Calculated properties

Calculations on a perovskite SrTiO3/SrZrO3 (111) superlattice (single P21/c domain at 0 K, 1 then 1 cation planes repeated, cell clamped at its stress-free dimensions, pseudocubic axes c ≥ b ≥ a) with GGA-PBEsol (remark: the same calculation in r2SCAN+rVV10 missed its lab check; omits the quantum motion that keeps real SrTiO3 non-polar) yield an ε_r (E ⊥ layers, between ±1 MV/cm) of 70.0, an induced polarization P_ind (1 MV/cm, E ⊥ layers) of 6.11 μC cm⁻² and a stored energy density U at 1 MV/cm along the stacking direction of 3.02 J/cm³. Calculations on Sr4Ti3O10 in the Ruddlesden-Popper structure with lanthanum on strontium sites and aluminum on titanium sites (2 La and 2 Al in 2 formula units) (lowest arrangement found, stress-free, space group P1, the ideal Ruddlesden-Popper cell's axes a ≤ b, single domain at 0 K and fixed strain) with GGA-PBEsol (remark: the same calculation in r2SCAN+rVV10 missed its lab check; functionals disagree on whether it's polar; the cell is polar, so this may be a frozen ferroelectric's response) yield an effective k value along b over ±1 MV/cm of 55.1, an induced polarization along b at 1 MV/cm (stiffer sense) of 4.79 μC cm⁻², a stored energy density ∫E dP from 0 to 1 MV/cm along b, on the stiffer side of the P–E curve of 2.36 J/cm³, a P_ind along b at 1 MV/cm (softer field polarity) of 4.79 μC cm⁻² and a stored energy density ∫E dP from 0 to 1 MV/cm along b, on the softer side of the P–E curve of 2.37 J/cm³. With r²SCAN+rVV10 with PBEsol's Born charges and ε∞, we obtain for the anatase polymorph of TiO2 with 4 Sc and 4 Sb incorporated substitutionally at Ti sites for every 8 formula units (space group I-4m2, lowest-energy configuration sampled, fully relaxed at zero pressure, a ≤ b in the parent anatase frame, single domain, strain held fixed, 0 K) (remark: this method missed its lab check) an effective k value along b over ±1 MV/cm of 10.6, a change in polarization along b on applying 1 MV/cm of 0.85 μC cm⁻² and a dielectric energy density at an applied field of 1 MV/cm in the b direction of 0.42 J/cm³. Calculations on (Ga + Cl)-doped rutile TiO2 (8-f.u. cell, 1 Ti replaced with Ga, 1 O replaced with Cl) (T = 0 K, single domain, strain fixed at the zero-stress geometry, most favorable configuration found, SG Cm, ideal rutile cell axes, a ≤ b) with DFT-LDA (remark: the same calculation in r2SCAN+rVV10 missed its lab check; the cell is polar, so this may be a frozen ferroelectric's response; undoped rutile TiO2 comes out much too soft) yield an effective k value along b over ±1 MV/cm of 81.4, an induced polarization along b at 1 MV/cm (stiffer sense) of 6.85 μC cm⁻², a stored energy density ∫E dP from 0 to 1 MV/cm along b, on the stiffer side of the P–E curve of 3.07 J/cm³, a P_ind along b at 1 MV/cm (softer field polarity) of 7.39 μC cm⁻² and a stored energy density ∫E dP from 0 to 1 MV/cm along b, on the softer side of the P–E curve of 3.30 J/cm³.